DFT results

## Ba2MgF6 [I4/mmm]
r2SCAN results
compression modulus: 68 GPa

## Zn3Cr3O8 [R-3m]
r²SCAN+rVV10 results
compression modulus: 199 GPa

## HfNb2Tc [Immm]
r2SCAN results
compression modulus: 183 GPa

## Fe3NiSi [C2/m]
r2SCAN results
compression modulus: 192 GPa

## Nb2Te3 [P21/m]
r²SCAN+rVV10 results
compression modulus: 64 GPa

## SmSb3Se6 [P21/m]
r²SCAN+rVV10 results
compression modulus: 32 GPa

## Ba2BiFeSe5 [Pnma]
r²SCAN+rVV10 results
compression modulus: 34 GPa

## Sc2C (discandium carbide) [P-3m1]
r²SCAN+rVV10 results
compression modulus: 84 GPa

## Zr15RuO32 [P1]
r2SCAN results
compression modulus: 228 GPa

## La3AgSn3 [C2/m]
r2SCAN results
compression modulus: 60 GPa

## ZrPd2P2 [P-3m1]
r2SCAN results
compression modulus: 155 GPa

## CaRh3Si2 [Imma]
r2SCAN results
compression modulus: 166 GPa

## Hf3SnC [Cmcm]
r2SCAN results
compression modulus: 144 GPa

## CaLaSn2 [Pmmn]
r2SCAN results
compression modulus: 50 GPa

## LiHgAsO4 [Cmcm]
r2SCAN results
compression modulus: 76 GPa

## Mn13Fe2 [C2/m]
r2SCAN results
compression modulus: 88 GPa

## YNi2Ga [P63/mmc]
r²SCAN+rVV10 results
compression modulus: 105 GPa

## CaAlO(BO3) [Ccc2]
r2SCAN results
compression modulus: 94 GPa

## Eu2SiS4 (europium thiosilicate) [P21/m]
r2SCAN results
compression modulus: 40 GPa

## NbPt6Cd [P4/mmm]
r2SCAN results
compression modulus: 235 GPa

## La3Pt4Zn7 [Immm]
r2SCAN results
compression modulus: 97 GPa

## Ta16GaC8As7 [P-6m2]
r2SCAN results
compression modulus: 230 GPa

## Na2MnSiO4 (sodium manganese silicate) [Pc]
r²SCAN+U results
compression modulus: 79 GPa

## La4SnI5 [C2/m]
r²SCAN+rVV10 results
compression modulus: 23 GPa

## AlGeTe [R-3m]
r2SCAN results
compression modulus: 23 GPa

## Y7Cu16NbO32 [C2]
r²SCAN+U results
compression modulus: 176 GPa

## CuAl5S8 thiospinel
r2SCAN results
compression modulus: 98 GPa

## Ti8C7N [Fm-3m]
r2SCAN results
compression modulus: 269 GPa

## In2O(PO4) [P-1]
r²SCAN+rVV10 results
compression modulus: 103 GPa

## Hf3Cr2Ga6 [Pmmn]
r2SCAN results
compression modulus: 112 GPa

## Y5TiN4 [C2/m]
r2SCAN results
compression modulus: 110 GPa

## Ti5WC6 [C2/m]
r2SCAN results
compression modulus: 286 GPa